| compound | space group | functional | site-averaged Ru spin moment (incl. induced contributions) [μB] |
|---|---|---|---|
| intermetallic Ru₂TaSn | I4/mmm, #139 | r2SCAN | 0.56 |